Simulation summary

compound & symmetry & case & theory & remark & result \\
\hline
Ru(0001), with a full layer of H in fcc hollows & - & Si atom (in a molecule with no bond to the surface; bonded to N and 3 C) of intact adsorbed SiMe3(NEt2), coverage 0.99 per nm² & RPBE ΔSCF on r2SCAN+rVV10 geometries & its lab check passed, but had no case like this; at best metastable, as a reacted form is lower; the hole is probably overscreened in this small cell & BE(Si 2p3/2) relative to the Fermi edge with single-line experimental calibration 100.17 eV \\
hexagonal germania & - & N_O–Al_Ge, charge 0, spin 1, about C1 symmetry, nucleus: Al with 3 O at 1.70 to 1.71 Å and 1 N at 1.97 Å, part of the defect, 1.97 Å from the atom with the most spin & r2SCAN on HSE06 geometries & the isotropic part lacks core polarization & ²⁷Al isotropic hyperfine coupling constant -15.7 MHz; b(²⁷Al) = (A_∥ − A_iso)/2 1.03 MHz \\
amorphous SiO2 with 4.1 × 10¹⁴ OH groups/cm² & - & reaction O-H* + Si2Cl6 → O-SiCl3* + SiHCl3 (first ligand exchange; SiCl3 = trichlorosilyl), 1.45 nm² surface cell & HSE06-D3(BJ)//r2SCAN+rVV10 & one patch of a glass that a learned potential made & slab LUMO energy relative to vacuum after the reaction step (any gaseous product removed) -1.94 eV \\
amorphous sp²-BN & - & reaction B-N + HBr → B-Br + H-N of one molecule with one B-N bond, breaking one 1.48 Å bond picked to give a low-energy product, where the target B has 3 bonds to N and the outgoing N has 3 to B, the breaking one meeting the others at 102° and 143° & r2SCAN+rVV10 & the glass is a bond-switching model; other bonds change too; the molecule splits at another bond first & ZPE-corrected minus uncorrected reaction energy (both measured from the free gas and the empty glass) 0.18 eV \\
Ca/Si co-substituted GaN in the layered hexagonal phase, kept flat, with cation-site fractions of 16.7% and 16.7%, respectively & - & in-plane lattice fixed to that of wurtzite (0001) at -2% biaxial strain, one Ga32Ca8Si8N48 special quasirandom structure & HSE06 on r2SCAN+rVV10 geometries & this method missed its lab check & calculated bandgap (counting any defect levels) 1.9 eV \\
reaction SiH2Cl2* → SiHCl2* + H* on Si-terminated C54-TiSi2(111) precovered with 3.9 (Cp) per nm² & - & 1.82 nm² surface supercell & harmonic transition-state theory on optB88-vdW//rev-vdW-DF2 & the same calculation in rev-vdW-DF2 missed its lab check on clean surfaces' barriers; the layer has a lower arrangement that the search missed; the barrier may be too high, as the path starts above the reactants' lowest state; the surface itself rearranges; the layer rearranges into a higher form than its reference, and a lower one may exist; the saddle is mainly another motion than the bond's breaking & 200 °C forward rate constant, log10(k/s⁻¹) 1.2; 300 °C forward rate constant, log10(k/s⁻¹) 2.9; 400 °C forward rate constant, log10(k/s⁻¹) 4.1; log10 of the reactive sticking coefficient at 300 °C, neglecting site blocking by the layer -9.1 \\
gas-phase protolysis MoH2(EtCp)2 + CH3OH → MoH(CH3O)(EtCp)2 + H2 & - & - & ωB97X-D3(BJ) & - & reaction entropy ΔS_r (298 K, 1 bar) -74.3 J/(mol K); ZPE contribution to the enthalpy of reaction -15.8 kJ/mol \\
Ti(CH3)Cp2 adsorbed on N/Ti-terminated TiN(100) & - & - & RPBE//rev-vdW-DF2 & the same calculation in rev-vdW-DF2 missed its lab check & reaction energy of formation from solid titanium, gaseous CH4 and gaseous H2 13.35 eV \\
hydroxyl-covered (0001) face of alpha-Al2O3 bearing 15.3 bridged OH groups per square nanometre & - & surface O atom (bonded to H and 2 Al, and to Zr of the adsorbate; level with the adsorbate-free surface's top heavy atom) beside the adsorbed product of the step O-H* + O-Zr(C5H5)(NMe2)2* → (O)2Zr(C5H5)(NMe2)* + HNMe2 (earlier: ZrCp(NMe2)3 binds at O-H and loses NMe2 as HNMe2), adsorbed at an areal density of 0.73/nm² & HSE06 ΔSCF on r2SCAN+rVV10 geometries & its lab check passed, but had no case like this; the product may have lower forms & O 1s BE (vs. E_vac of the adsorbate-free surface, one-point calibration to experiment) 536.11 eV; O 1s BE shift from the substrate signal 1.96 eV \\
amorphous indium-gallium oxide (1:2 In:Ga) & - & O atom (bonded to 1 In and 2 Ga at 1.79 to 2.08 Å), quenched structure 7, no defects & r2SCAN & such values missed their lab check; a learned potential made the glass & NQCC C_Q for ¹⁷O 5.42 MHz; electric field gradient asymmetry parameter 0.45 \\
shorted capacitor of monoclinic (P21/c) Hf0.5Zr0.5O2 (001) between O-ended IrO2(100) electrodes & - & 8 cation planes thick, ordered alloy, clamped to the polar phase's lattice, twofold axis a along the polar phase's long axis, rutile IrO2 strained to fit the film, abrupt single-domain model & spin-polarized r2SCAN+rVV10 on geometries relaxed without spin & the same calculation in HSE06 missed its lab check & interfacial E_C − E_F (top and bottom average) 2.46 eV; p-type SBH (average of both contacts) 1.88 eV \\
bare AlN(10-10) surface & - & ordered monolayer of the carboxylic acid C7H5F9O2 (R-COOH → RCOO* + H*, R = 1H,1H,2H,2H-perfluorohexyl, H* on a surface anion) & optB88-vdW on rev-vdW-DF2 geometries & not checked against measurements; a small difference, which magnifies errors & ΔE_rxn per additional molecule for a coverage change from 2.16 to 2.59 nm⁻² (exothermic if negative) -4.6 eV; ΔE_rxn per additional molecule for a coverage change from 2.59 to 3.24 nm⁻² (exothermic if negative) -5.8 eV \\
an extra Ru atom in amorphous SiBCN with 8% H & - & charge +2, mean over cells' lowest sites & r2SCAN & the glass is a bond-switching model; the guest binds to a flaw of the glass in some cells & Ru Bader charge 0.41 e \\
gaseous Cr(CO)4(PH3) & - & name: tetracarbonyl(phosphine)chromium & ωB97M-V//ωB97X-D3(BJ) & not checked against measurements; far from the other functionals; the double hybrid and the other functionals disagree; a ground state's spin is unsure & adiabatic ionization potential 6.73 eV \\
N(CH3)4⁺-assisted Si–Ge cleavage by aqueous OH⁻ in the SiH(OH)2-GeH3 model of SiGe & - & 3 additional explicit water molecules, 1 M preassociated etchant, associative pathway & ωB97M-V/SMD//B3LYP-D4 & this method missed its lab check; ωB97M-V's barriers for Ge and SiGe are far above those from measured etch rates & Gibbs energy of activation at 25 °C taken as the largest increase from the reactants or any preceding minimum 44.8 kJ/mol; log10 of the reaction rate per bond in 1/s from the Eyring equation at 25 °C with the preassociated etchant complex at 1 M 5.0 \\
W(110) precovered with 0.5 ML O in threefold hollow sites (2×1), with 14.2 F/nm² then adsorbed & - & reaction 1/2 F2(g) → F(surface), surface unit cell of 1.13 nm² & rev-vdW-DF2//r2SCAN+rVV10 & r2SCAN+rVV10 missed its lab check; a rebuilt layer, which a real surface needn't reach & mean energy of reaction for building up this coverage from zero -3.41 eV; mean ΔE_rxn from 10.6 nm⁻² up to this coverage -3.16 eV \\
MoBr4/SiH3N(CH3)2 thermal ALD process for MoSi2 on Si-terminated hexagonal MoSi2(10-11) & - & doses: 10 Pa for 2 s then 100 Pa for 10 s, with 5 s purges & a mean-field microkinetic model on optB88-vdW//rev-vdW-DF2 (worse than guessing on published processes) & this model missed its lab check; growth from the precursor alone may be false; some by-products' volatility is assumed; saturation is unsure, as dense layers rebuild the surface; self-limited growth, off the film's composition, with solid C favoured; the amount may depend on the film's assumed reach & net Mo growth per cycle at 200 °C 4.1 atoms/nm²; net Si growth per cycle at 200 °C 2.4 atoms/nm²; net Mo growth per cycle at 400 °C 2.9 atoms/nm²; net Si growth per cycle at 400 °C 0.80 atoms/nm² \\
silicon-rich hydrogenated amorphous silicon nitride (SiN:H) with 13% H (modelled as Si52N56H16) & - & reaction Si-H + H2 → Si-H + H2 of one molecule with one Si-H bond, at one 1.48 Å bond picked as typical, with the attacked Si bonded to 1 H and 3 N, and the leaving H to 1 Si & r2SCAN on r2SCAN+rVV10 geometries & not checked against measurements; the glass is a bond-switching model & E(pre-reaction complex) − E(empty glass) − E(free molecule) 0.02 eV \\
one Na atom on free-standing pristine graphene, at 4% biaxial tension & - & - & r2SCAN+rVV10 & this method missed its lab check & binding strength at the deepest site, measured from the isolated atom (positive if bound) 1.32 eV; saddle-point energy for passing through, measured from the free-atom limit 10.99 eV; energy change on moving one Na atom from the bulk to its most stable site -0.19 eV; ΔE_TS for passing through the sheet (ref. bulk Na) 12.12 eV \\
an adlayer of Cp on Si/Ti-terminated Ti5Si3(0001) & - & 1.44 nm² cell & r2SCAN+rVV10//rev-vdW-DF2 & not checked against measurements; run without spin, with rev-vdW-DF2's change with spin added; the program warned about an electronic state & E_f per adsorbate at 0.7 nm⁻² (average, referenced to CH4(g) and H2(g)) 4.43 eV; E_f per adsorbate at 1.4 nm⁻² (average, referenced to CH4(g) and H2(g)) 4.46 eV \\
hafnon (hafnium silicate) & - & F_O–B_Si, charge +1, spin 1/2, about Cs symmetry, nucleus: Si with 4 O at 1.62 to 1.63 Å, 3.2 Å from the atom with the most spin & DD-PBE0 on HSE06 geometries & the isotropic part lacks core polarization & isotropic part of the ²⁹Si hyperfine tensor 1.30 MHz; ²⁹Si anisotropic hyperfine parameter b (with A∥ = a + 2b) -0.35 MHz \\
initially bare Si(100), with buckled dimers (p(2×2)), after adsorbing 3.4 I per nm² & - & removal of one surface atom as SiI2(g), 1.18 nm² cell & rev-vdW-DF2//r2SCAN+rVV10 & not checked against measurements; an upper bound & minimum removal energy over the sites sampled, any ligands coming from the surface 5.08 eV \\
Si2N2O layer on the (001) surface of silicon & - & Si atom (bonded to 3 N at 1.67 to 1.74 Å and 1 O at 1.87 Å; 1.9 Å from the defect's centre; 2.1 Å into the amorphous Si2N2O from the interface) at an N vacancy (charge +1; 2.7 Å into the amorphous Si2N2O from the interface) in a stack & PBEsol ΔSCF on HSE06 geometries & atoms' shifts narrowly missed their lab check; one small model of the interface; atoms move off their sites; the frozen core made Si's shifts 12% too large in test molecules & Si 2p binding energy shift with respect to the same atom without the defect 1.14 eV; ΔE_B^initial(Si 2p) vs. the same atom without the defect 1.27 eV; final-state contribution to the Si 2p core-level shift relative to the same atom without the defect -0.13 eV \\
the reaction 2 MoCl4(g) + 8/3 (CH3)2NNH2(g) → Mo2N(s) + 8/3 CH3NCH2(g) + 5/6 N2(g) + 8 HCl(g) & - & - & optB88-vdW//rev-vdW-DF2 & this method missed its lab check, putting depositions too far uphill & reaction energy (electronic) 1.66 eV; reaction Gibbs energy at 200 °C with all gaseous species at partial pressures of 1 bar -3.75 eV; reaction Gibbs energy at 300 °C with all gaseous species at partial pressures of 1 bar -4.66 eV; reaction Gibbs energy at 400 °C with all gaseous species at partial pressures of 1 bar -5.58 eV \\
GaN (P63mc) with Zr on 6.25% of the Ga sites (2.7×10²¹ cm⁻³) & - & periodic array of neutral dopants, at the undoped r2SCAN lattice, no spin-orbit coupling & TASK on r2SCAN geometries & the same calculation in HSE06 missed its lab check; dopant states pin the Fermi level, so the carrier count is an estimate & calculated doping-induced band gap change between the host-like band edges 0.085 eV \\
surface reaction MoO2Br2_ads → MoOBr2_ads + O_ads on Mo(110) with 14.3 × 10¹⁴ cm⁻² of preadsorbed Al & - & 1.12 nm² surface supercell & r2SCAN+rVV10//rev-vdW-DF2 & the same calculation in rev-vdW-DF2 missed its lab check on clean surfaces' barriers; the barrier may be far too high, as the top wasn't joined to the reactant; no saddle, as the path falls straight to the products & apparent barrier along the proposed path, referenced to the gas-phase reactant -3.99 eV \\
gallium nitride & F-43m, No. 216 & (111)[1-10] shear loading, all other σ_ij = 0 & RPBE & not checked against measurements & engineering shear strain γ_m corresponding to the stress maximum 37 % \\
surface dissociation step CH2C(C)C(C)CH2(ad) → 2 CH2CC(ad) on RuAl(110), Al/Ru termination & - & - & RPBE//rev-vdW-DF2 & not checked against measurements & reaction energy relative to isolated adsorbed species, without coadsorbate interactions 0.47 eV \\
O interstitial near the amorphous HfO2/amorphous InGa3Zn2O8 interface & - & 0.1 Å into the amorphous HfO2 from interface 2, bonded to 1 Hf + 2 O at charge +2, bonded to 2 Hf + 1 In at charge -2, Fermi level at the VBM of amorphous InGa3Zn2O8, against O2 molecules & HSE06 & one site in one model; not converged with the cell's size; not checked against measurements & defect formation energy E_f for q = -2 4.34 eV \\
amorphous oxide with a metal composition of In:Ga:Zn = 2:3:1 & - & 16 O atoms (those within 4 Å of the defect) at an O vacancy with one H 2.0 Å away (charge -1; as H on metal; the missing O was bonded to 1 In and 2 Ga; the metals nearest to the vacant site are In at 1.5 Å, Ga at 2.0 Å, Ga at 2.6 Å, Zn at 3.3 Å and Ga at 3.4 Å) & r2SCAN & not checked against measurements; a learned potential made the glass; it may ionize in a larger cell; metals trap two of the electrons, and in HSE06 such forms are almost never as stable as charge +1; without the cell's charged background, about 0.2 eV higher per unit of positive charge & mean O 1s ΔBE (initial state, same atoms, defective minus defect-free) -0.05 eV \\
gaseous Cu(O2CH)2 & - & name: bis(formato)copper & binary-encounter-Bethe (BEB) theory on G0W0 levels//ωB97X-D3(BJ) & not checked against measurements & electron-impact TICS at 12 eV 0.0539 Å²; electron-impact TICS at 15 eV 0.911 Å²; electron-impact TICS at 20 eV 3.02 Å²; electron-impact TICS at 30 eV 6.79 Å²; electron-impact TICS at 50 eV 10.8 Å²; electron-impact TICS at 70 eV 12.3 Å² \\
regular O atom near the interface of SiO2 on 4H-SiC(1-100) & - & 1.1 Å into the amorphous SiO2 from interface 1, total charge +1, reaction: H in a bond of the channel → H on the interface's O & HSE06 & one path at one site in one model; not checked against measurements & forward activation energy 1.25 eV; E_a,rev 2.06 eV; ΔE = E_final − E_initial -0.81 eV \\